Simulation summary

3R-CuO2Rh, at a temperature of 600 K
functional: r2SCAN
frequency at which the normalised accumulated lattice thermal conductivity reaches 50%: 122 1/cm
frequency at which the normalised accumulated lattice thermal conductivity reaches 90%: 236 1/cm

CdGeIn2N4 in #121, at a temperature of 300 K
functional: r2SCAN
frequency at which the normalised accumulated lattice thermal conductivity reaches 50%: 61 1/cm
frequency at which the normalised accumulated lattice thermal conductivity reaches 90%: 127 1/cm

β-zinc orthoarsenite, at a temperature of 600 K
functional: r2SCAN
frequency at which the normalised accumulated lattice thermal conductivity reaches 50%: 35 1/cm
frequency at which the normalised accumulated lattice thermal conductivity reaches 90%: 114 1/cm

YMoN3 in Pmc21, at 300 K
functional: r2SCAN
frequency at which the normalised accumulated lattice thermal conductivity reaches 50%: 78 1/cm
frequency at which the normalised accumulated lattice thermal conductivity reaches 90%: 245 1/cm

MgHgS2 in Pna21, at 300 K
functional: r2SCAN
frequency at which the normalised accumulated lattice thermal conductivity reaches 50%: 25 1/cm
frequency at which the normalised accumulated lattice thermal conductivity reaches 90%: 166 1/cm

Mg3CdO4 in Cmmm, at 600 K
functional: r2SCAN
frequency at which the normalised accumulated lattice thermal conductivity reaches 50%: 96 1/cm
frequency at which the normalised accumulated lattice thermal conductivity reaches 90%: 370 1/cm

CaO4Y2 in #227, at a temperature of 300 K
functional: r2SCAN
frequency at which the normalised accumulated lattice thermal conductivity reaches 50%: 60 1/cm
frequency at which the normalised accumulated lattice thermal conductivity reaches 90%: 146 1/cm

Ba2C2F3O6Y in #60, at a temperature of 600 K
functional: r2SCAN
frequency at which the normalised accumulated lattice thermal conductivity reaches 50%: 41 1/cm
frequency at which the normalised accumulated lattice thermal conductivity reaches 90%: 112 1/cm

Hf2MgO5 in #63, at a temperature of 600 K
functional: r2SCAN
frequency at which the normalised accumulated lattice thermal conductivity reaches 50%: 50 1/cm
frequency at which the normalised accumulated lattice thermal conductivity reaches 90%: 172 1/cm

cubic sodium tungstate, at a temperature of 600 K
functional: r2SCAN
frequency at which the normalised accumulated lattice thermal conductivity reaches 50%: 57 1/cm
frequency at which the normalised accumulated lattice thermal conductivity reaches 90%: 363 1/cm

IrSiS in P21/c, at 300 K
functional: r2SCAN
frequency at which the normalised accumulated lattice thermal conductivity reaches 50%: 72 1/cm
frequency at which the normalised accumulated lattice thermal conductivity reaches 90%: 112 1/cm

CuKSe in #194, at a temperature of 300 K
functional: r2SCAN
frequency at which the normalised accumulated lattice thermal conductivity reaches 50%: 54 1/cm
frequency at which the normalised accumulated lattice thermal conductivity reaches 90%: 108 1/cm

O4Se3Sm4 in #38, at a temperature of 600 K
functional: r2SCAN
frequency at which the normalised accumulated lattice thermal conductivity reaches 50%: 55 1/cm
frequency at which the normalised accumulated lattice thermal conductivity reaches 90%: 334 1/cm

zinc monoarsenide in #2, at a temperature of 300 K
functional: r2SCAN
frequency at which the normalised accumulated lattice thermal conductivity reaches 50%: 47 1/cm
frequency at which the normalised accumulated lattice thermal conductivity reaches 90%: 126 1/cm

BiBrMnSe2 in #62, at a temperature of 300 K
functional: r2SCAN+rVV10
frequency at which the normalised accumulated lattice thermal conductivity reaches 50%: 29 1/cm
frequency at which the normalised accumulated lattice thermal conductivity reaches 90%: 111 1/cm

gamma-aluminum hydride, at a temperature of 300 K
functional: r2SCAN
frequency at which the normalised accumulated lattice thermal conductivity reaches 50%: 97 1/cm
frequency at which the normalised accumulated lattice thermal conductivity reaches 90%: 216 1/cm

Sc4GeTe4 in C2/m, at 600 K
functional: r2SCAN+rVV10
frequency at which the normalised accumulated lattice thermal conductivity reaches 50%: 44 1/cm
frequency at which the normalised accumulated lattice thermal conductivity reaches 90%: 101 1/cm

F6NiPt in #148, at a temperature of 600 K
functional: r2SCAN+U
frequency at which the normalised accumulated lattice thermal conductivity reaches 50%: 61 1/cm
frequency at which the normalised accumulated lattice thermal conductivity reaches 90%: 169 1/cm

AgAs2CuK4 in #12, at a temperature of 300 K
functional: r2SCAN+rVV10
frequency at which the normalised accumulated lattice thermal conductivity reaches 50%: 37 1/cm
frequency at which the normalised accumulated lattice thermal conductivity reaches 90%: 104 1/cm

LaS3Sc in #62, at a temperature of 300 K
functional: r2SCAN
frequency at which the normalised accumulated lattice thermal conductivity reaches 50%: 60 1/cm
frequency at which the normalised accumulated lattice thermal conductivity reaches 90%: 240 1/cm

CdZn2O3 in Cc, at 300 K
functional: r2SCAN
frequency at which the normalised accumulated lattice thermal conductivity reaches 50%: 50 1/cm
frequency at which the normalised accumulated lattice thermal conductivity reaches 90%: 150 1/cm

MgNiTi2O6 in R3, at 600 K
functional: r2SCAN+U
frequency at which the normalised accumulated lattice thermal conductivity reaches 50%: 86 1/cm
frequency at which the normalised accumulated lattice thermal conductivity reaches 90%: 216 1/cm

Ba2O6PtZr in #225, at a temperature of 600 K
functional: r2SCAN
frequency at which the normalised accumulated lattice thermal conductivity reaches 50%: 74 1/cm
frequency at which the normalised accumulated lattice thermal conductivity reaches 90%: 245 1/cm

delafossite CuCoO2 in R-3m, at 600 K
functional: r2SCAN+U
frequency at which the normalised accumulated lattice thermal conductivity reaches 50%: 152 1/cm
frequency at which the normalised accumulated lattice thermal conductivity reaches 90%: 304 1/cm